First-principles data

Task: estimate the r²SCAN result for YMg5Au2 (Immm).
Answer: cell volume per atom 21.7 Å^3/atom

Q: What does r²SCAN give for Ba₅Sr₃ (#25)?
A: The cell volume per atom is 62.8 Å^3/atom.